{"compound": "SnAl2O5", "space_group": "P2/m, No. 10", "method": "r²SCAN+rVV10", "density [g cm⁻³]": 4.83, "E_compound − E_competing phases [meV atom⁻¹]": 58, "E_coh [eV/atom]": 5.93}